Calculated properties

## SeTe (C2/m), +1% equibiaxial strain in (001)
r2SCAN+D3(BJ) results
density of electronic states g(E) within roughly 0.2 eV on either side of the Fermi level: 0.287 states/eV per atom
mean carrier speed at the Fermi energy: 7.921 10⁵ m/s
strain energy: 1.144 meV per atom
⟨σ_∥⟩ (tension positive): 0.571 GPa